tetragonal TlBaPaS₄ in #107 by r2SCAN+rVV10 shifted to the HSE06 gap -> refractive index extrapolated to infinite wavelength 2.46, high-frequency dielectric constant ε∞ 6.04, RI at 589 nm 2.68, Δn (long-wavelength limit) 0.109, Δn(589 nm) 0.095, E_onset (direct absorption, α = 1/μm) 2.78 eV
orthorhombic Ca₂SiS₄ in #70 by r2SCAN shifted to the HSE06 gap -> refractive index extrapolated to infinite wavelength 2.09, high-frequency dielectric constant ε∞ 4.36, RI at 589 nm 2.16, Δn (long-wavelength limit) 0.017, Δn(589 nm) 0.019, constringence 23
BaErAgTe3 in Cmcm by r2SCAN+rVV10 shifted to the HSE06 gap -> refractive index extrapolated to infinite wavelength 2.82, high-frequency dielectric constant ε∞ 7.95, RI at 589 nm 3.18, Δn (long-wavelength limit) 0.068, Δn(589 nm) 0.022, E_onset (direct absorption, α = 1/μm) 1.75 eV
green phase BaGd₂CuO₅ by r2SCAN shifted to the HSE06 gap -> refractive index extrapolated to infinite wavelength 2.05, high-frequency dielectric constant ε∞ 4.18, RI at 589 nm 2.10, Δn (long-wavelength limit) 0.086, Δn(589 nm) 0.112, constringence 26
orthorhombic TlMgAsO₄·6H₂O in #31 by r2SCAN shifted to the HSE06 gap + spin-orbit coupling -> refractive index extrapolated to infinite wavelength 1.63, high-frequency dielectric constant ε∞ 2.65, RI at 589 nm 1.65, Δn (long-wavelength limit) 0.008, Δn(589 nm) 0.009, constringence 43
monoclinic Ba₄AsPI₂ in #10 by r2SCAN+rVV10 shifted to the HSE06 gap -> refractive index extrapolated to infinite wavelength 2.37, high-frequency dielectric constant ε∞ 5.59, RI at 589 nm 2.72, Δn (long-wavelength limit) 0.009, Δn(589 nm) 0.036, E_onset (direct absorption, α = 1/μm) 1.86 eV
monoclinic C₅H₆O₃ in #14 by r2SCAN+rVV10 shifted to the HSE06 gap -> refractive index extrapolated to infinite wavelength 1.60, high-frequency dielectric constant ε∞ 2.55, RI at 589 nm 1.61, Δn (long-wavelength limit) 0.132, Δn(589 nm) 0.139, constringence 56
monoclinic Rb₃SmHo₂Te₆ in #12 by r2SCAN+rVV10 shifted to the HSE06 gap -> refractive index extrapolated to infinite wavelength 2.47, high-frequency dielectric constant ε∞ 6.11, RI at 589 nm 2.76, Δn (long-wavelength limit) 0.155, Δn(589 nm) 0.280, E_onset (direct absorption, α = 1/μm) 2.86 eV
monoclinic TlSrO₂Cl in #11 by r2SCAN shifted to the HSE06 gap -> refractive index extrapolated to infinite wavelength 1.80, high-frequency dielectric constant ε∞ 3.26, RI at 589 nm 1.85, Δn (long-wavelength limit) 0.190, Δn(589 nm) 0.213, constringence 23
orthorhombic Ba₄Y₂Fe₂O₁₁ in #26 by r2SCAN+U shifted to the HSE06 gap -> refractive index extrapolated to infinite wavelength 2.13, high-frequency dielectric constant ε∞ 4.52, RI at 589 nm 2.33, Δn (long-wavelength limit) 0.108, Δn(589 nm) 0.150, E_onset (direct absorption, α = 1/μm) 2.23 eV
rhombohedral TiS₂ in #166 by r2SCAN+rVV10 shifted to the HSE06 gap -> refractive index extrapolated to infinite wavelength 3.68, high-frequency dielectric constant ε∞ 13.5, RI at 589 nm 4.24, Δn (long-wavelength limit) 1.006, Δn(589 nm) 0.907, E_onset (direct absorption, α = 1/μm) 1.15 eV [measured: TiS2 (P-3m1): refractive index 3.79 (at 589 nm, only one index listed), electronic permittivity 13.7 (in the basal plane, infrared reflectivity)]
cubic PdIn₆Ga₂O₈ in #225 by r2SCAN shifted to the HSE06 gap -> refractive index extrapolated to infinite wavelength 2.49, high-frequency dielectric constant ε∞ 6.21, RI at 589 nm 2.86, E_onset (direct absorption, α = 1/μm) 1.94 eV, theoretical absorption onset energy minus bandgap 0.06 eV, E_onset (direct absorption, α = 10/μm) 2.62 eV
YBiSiO5 in Pbca by r2SCAN shifted to the HSE06 gap -> refractive index extrapolated to infinite wavelength 1.97, high-frequency dielectric constant ε∞ 3.89, RI at 589 nm 2.01, Δn (long-wavelength limit) 0.009, Δn(589 nm) 0.011, constringence 35
monoclinic In₂NpBr₄Cl₂ in #12 by r2SCAN+rVV10 shifted to the HSE06 gap -> refractive index extrapolated to infinite wavelength 2.09, high-frequency dielectric constant ε∞ 4.37, RI at 589 nm 2.20, Δn (long-wavelength limit) 0.055, Δn(589 nm) 0.083, E_onset (direct absorption, α = 1/μm) 2.60 eV
Rb2PbCl2F4 in I4/mmm by r2SCAN+rVV10 shifted to the HSE06 gap -> refractive index extrapolated to infinite wavelength 1.53, high-frequency dielectric constant ε∞ 2.35, RI at 589 nm 1.56, Δn (long-wavelength limit) 0.110, Δn(589 nm) 0.128, constringence 34
orthorhombic CsCuO in #63 by r2SCAN+rVV10 shifted to the HSE06 gap -> refractive index extrapolated to infinite wavelength 1.95, high-frequency dielectric constant ε∞ 3.80, RI at 589 nm 2.20, Δn (long-wavelength limit) 0.350, Δn(589 nm) 0.839, E_onset (direct absorption, α = 1/μm) 2.22 eV
tetragonal ordered Sr₀.₇₅Ca₀.₂₅HBr in #99 by r2SCAN+rVV10 shifted to the HSE06 gap -> refractive index extrapolated to infinite wavelength 1.92, high-frequency dielectric constant ε∞ 3.69, RI at 589 nm 1.96, Δn (long-wavelength limit) 0.002, Δn(589 nm) 0.006, constringence 30
triclinic Ni(UO₂)₂(AsO₄)₂·12H₂O in #2 by r2SCAN+U+rVV10 shifted to the HSE06 gap -> refractive index extrapolated to infinite wavelength 1.60, high-frequency dielectric constant ε∞ 2.56, RI at 589 nm 1.62, Δn (long-wavelength limit) 0.083, Δn(589 nm) 0.082, constringence 50
monoclinic EuGeBr₄ in #5 by r2SCAN+rVV10 shifted to the HSE06 gap -> refractive index extrapolated to infinite wavelength 1.96, high-frequency dielectric constant ε∞ 3.82, RI at 589 nm 2.02, Δn (long-wavelength limit) 0.088, Δn(589 nm) 0.113, E_onset (direct absorption, α = 1/μm) 2.71 eV
rhombohedral BaIrF₆ in #166 by r2SCAN shifted to the HSE06 gap -> refractive index extrapolated to infinite wavelength 1.67, high-frequency dielectric constant ε∞ 2.77, RI at 589 nm 1.76, Δn (long-wavelength limit) 0.068, Δn(589 nm) 0.078, E_onset (direct absorption, α = 1/μm) 2.23 eV
monoclinic Tl₃BiSb₂Te₆ in #12 by r2SCAN+rVV10 shifted to the HSE06 gap -> refractive index extrapolated to infinite wavelength 5.23, high-frequency dielectric constant ε∞ 27.4, RI at 589 nm 6.72, Δn (long-wavelength limit) 0.063, Δn(589 nm) 0.234, E_onset (direct absorption, α = 1/μm) 0.86 eV
trigonal Bi₂Mg₄O₉ in #165 by r2SCAN shifted to the HSE06 gap -> refractive index extrapolated to infinite wavelength 2.06, high-frequency dielectric constant ε∞ 4.26, RI at 589 nm 2.17, Δn (long-wavelength limit) 0.086, Δn(589 nm) 0.099, constringence 11
BaLa2F8 in C2/m by r2SCAN shifted to the HSE06 gap -> refractive index extrapolated to infinite wavelength 1.55, high-frequency dielectric constant ε∞ 2.40, RI at 589 nm 1.56, Δn (long-wavelength limit) 0.016, Δn(589 nm) 0.017, constringence 87
Y4Bi2S9 in P-3c1 by r2SCAN shifted to the HSE06 gap + spin-orbit coupling -> refractive index extrapolated to infinite wavelength 2.76, high-frequency dielectric constant ε∞ 7.61, RI at 589 nm 3.20, Δn (long-wavelength limit) 0.055, Δn(589 nm) 0.042, E_onset (direct absorption, α = 1/μm) 2.25 eV